Computed values

complex of one oxygen vacancy and one added nitrogen atom near the boundary between an amorphous Al2O3 film and bixbyite-phase In2O3(001), a-Al2O3 side of interface 1, d = 5.2 Å; r2SCAN (remark: one site in one model; includes a wider rearrangement of the stack; the same calculation in HSE06 missed its lab check); +3/+2 transition level above the VBM of bixbyite In2O3: 1.43 eV; +2/0 transition level above the VBM of bixbyite In2O3: 1.66 eV